| compound | space group | case | theory | remark | result |
|---|---|---|---|---|---|
| Ba₂MgSeO₆(110) surface | No. 225 | 8.4 Å thick layer | HSE06 | - | surface energy 1.1 J/m² |
| BaZnCr₂O₈ | No. 148 | neutral Cr monovacancy, 36-atom supercell | HSE06 | - | calculated widest gap near the Fermi level 3.034 eV; calculated gap between filled and empty levels 3.034 eV; net spin moment of the cell 6 μB; largest spin moment on one atom 1.530 μB |
| PdAuSn₄ | No. 123 | In substitutional on Sn, site fraction 1/16 | PBEsol | - | density of states within about 0.4 eV of the Fermi level 0.419 states/eV per atom |
| TaMo₃CN₃ | No. 156 | neutral C-on-N antisite defect (site 2 of 3), 32-atom supercell | r²SCAN | - | density of states within about 0.4 eV of the Fermi level 0.300 states/eV per atom |
| ZrSn₂SSe₅ | No. 8 | neutral S-on-Sn antisite defect (next to 2 S and 4 Se), 27-atom supercell | SG4 | - | calculated widest gap near the Fermi level 0.278 eV; calculated gap between filled and empty levels 0.278 eV |
| FeNi5 | Cmmm | (010) surface, 5.2 Å film | HSE06 | doubtful | work function 4.2 eV |
| VAu₆Cu | No. 47 | Pt substitutional on Cu, site fraction 1/4 | MACE-MPA-0 (machine-learned potential) | - | substitution energy 0.1 eV |
| Ni₃PdCu₈Si₄ | No. 71 | - | r²SCAN | - | formation energy -0.2 eV per atom |
| Pt3Cu2In | Cmmm | - | r²SCAN | - | volume 15 Å³ per atom |
| BaIr₂Sn₂(100) surface | No. 129 | 4.5 Å thick layer | optB88-vdW | - | density of states within about 0.2 eV of the Fermi level 0.592 states/eV per atom |
| Ti₃Ir₂NiInAl₂ | No. 38 | neutral Ni-on-Ir antisite defect, 27-atom supercell, elemental reference states | PBEsol | - | formation energy 1.1 eV |
| Sc₂In₃Ga₃N₈ | No. 8 | neutral Sc monovacancy (site 2 of 2), 32-atom supercell, elemental reference states | optB88-vdW | doubtful: it includes the strain energy of another functional's geometry | formation energy 9.4 eV |
| GaN | - | (110) thin film, thickness t ≈ 8 Å | r²SCAN | - | share of 589 nm light that the free film absorbs 4.026 %; share of 193 nm light that the free film absorbs 16.64 % |
| MgCd4O5 | I-4 | (100) surface, 7.8 Å film | HSE03 | - | electron affinity 5.1 eV |
| CaCo2SiGe | I4mm | - | PBEsol | - | bulk modulus 116 GPa |
| Hf₂Zr₃C₂N₃ | No. 160 | B substitutional on C (next to 3 Hf and 3 Zr), site fraction 1/8 | r²SCAN | doubtful | substitution energy 1.3 eV |
| Sr₄CaBi₂O₂ | No. 123 | - | PBEsol | - | hole mass (harmonic mean over directions) 0.151 m_e; shear modulus (Hill average) 28.12 GPa; Young's modulus (Hill average) 70.33 GPa; elastic constant C11 75.73 GPa; elastic constant C12 44.07 GPa; elastic constant C13 23.20 GPa |
| ordered In₀.₁₂₅Al₀.₈₇₅As | No. 25 | neutral As monovacancy (site 2 of 6), 32-atom supercell | r²SCAN | doubtful | net spin moment of the cell 1 μB |
| BaSb2B2O7 | R32 | Zn substituting for B, 1 in 6 | r²SCAN+D3(BJ)-ATM | - | substitution energy 4.5 eV |
| Zr2S3Se | C2/m | - | r²SCAN+D3(BJ) | - | formation energy -1.8 eV per atom |
| Y₃CTe | No. 63 | - | PBEsol | - | bulk modulus 80 GPa |
| AuAg₄ | No. 87 | - | EAM (force field) | - | elastic constant C44 50.67 GPa; Poisson's ratio (Hill average) 0.357; longitudinal speed of sound in a polycrystal 3.472 km/s; transverse speed of sound in a polycrystal 1.636 km/s; elastic Debye temperature 213.7 K |
| CaMgCu(100) surface | No. 57 | 11.4 Å thick layer | LDA | doubtful: it includes the strain energy of another functional's geometry | surface energy 0.7 J/m² |
| In2Si2O7 | Fd-3m | Zn substituting for In, 1 in 8 | r²SCAN | - | net spin moment of the cell 1 μB; largest spin moment on one atom 0.099 μB |